compound	system	functional	remark	result
(0001) face of low quartz (α-SiO2), terminated by geminal silanols at 9.7 per nm²	N atom (in C8H26N4Sn; bonded to 2 C and Sn; one of 2 alike) of reacted Sn(NMe2)4 (turned into C8H26N4Sn (with H2 from the slab, on O)), coverage 0.70 × 10¹⁴ cm⁻²	r2SCAN ΔSCF on r2SCAN+rVV10 geometries	not checked against measurements; other products may be lower	N 1s BE shift vs. N bonded to 2 C and Sn in Sn(NMe2)4(g) 0.80 eV; N 1s XPS binding energy shift due to initial-state effects, relative to N attached to 2 C and Sn in tetrakis(dimethylamino)tin (TDMASn) vapor 1.30 eV; final-state (screening) part of the N 1s shift (relative to N bonded to 2 C and Sn in gaseous Sn(NMe2)4) -0.50 eV
β-Si3N4(0001) termination carrying 6.0 OH + 6.0 NH per nm²	N atom (in C8H25HfN4; bonded to 2 C and Hf; one of 3 alike) of reacted Hf(NMe2)4 (turned into C8H25HfN4 (with H from the slab, on O)), coverage 0.67 × 10¹⁴ cm⁻²	PBEsol ΔSCF on r2SCAN+rVV10 geometries	not checked against measurements; the surface is metastable, as it has a lower form; other products may be lower	N 1s BE shift from N attached to 2 C and one Hf in TDMAHf vapor -0.13 eV
OH-terminated m-HfO2(001) (7.6 bridging OH nm⁻²)	N atom (in C8H25HfN4; bonded to 2 C and Hf; one of 2 alike) of reacted Hf(NMe2)4 (turned into C8H25HfN4 (with H from the slab, on Hf and O)), coverage 0.95 × 10¹⁴ cm⁻²	PBEsol ΔSCF on r2SCAN+rVV10 geometries	not checked against measurements; other products may be lower	N 1s BE shift from N attached to 2 C and one Hf in TDMAHf vapor -0.18 eV
wurtzite gallium nitride	interstitial W, charge +4, atom: N with 1 W at 1.78 Å and 3 Ga at 2.02 to 2.18 Å, 1.8 Å from the defect	r2SCAN ΔSCF	such values missed their lab check	N 1s BE shift vs. pristine crystal 2.70 eV; initial-state contribution to the N 1s core-level shift relative to the perfect crystal 2.95 eV; ΔEB(N 1s) due to final-state effects (vs. the pristine host) -0.25 eV
H/Ru(0001) (1 ML, fcc hollow)	N atom (in C6H19N2Si, which has no bond to the surface; bonded to H, 2 C and Si) of reacted SiMe2(NMe2)2 (turned into C6H19N2Si (with H from the slab, with no bond to the surface)), coverage 0.99 × 10¹⁴ cm⁻²	r2SCAN ΔSCF on r2SCAN+rVV10 geometries	not checked against measurements; other products may be lower; the hole is probably overscreened in this small cell; a charge-transfer final state, so the main line may lie higher	ΔBE(N 1s) vs. N bonded to 2 C and Si in Me2Si(NMe2)2(g) after adding Φ of the adsorbate-free surface 3.21 eV; final-state (screening) part of the N 1s shift (relative to N bonded to 2 C and Si in gaseous SiMe2(NMe2)2, after adding the adsorbate-free surface's work function) -1.85 eV
bare Si(100), with buckled dimers (p(2×2))	N atom (in C8H24N4Ta; bonded to 2 C and Ta, and to Si of the surface) of reacted Ta(NMe2)5 (split into C6H18N3Ta (on Si) and 2 × C2H6N (on Si)), coverage 0.85 per nm²	HSE06 ΔSCF on r2SCAN+rVV10 geometries	not checked against measurements; other products may be lower	core-level N 1s binding-energy shift (relative to N bonded to 2 C and Ta in gaseous Ta(NMe2)5, the mean over its unlike such atoms) 1.22 eV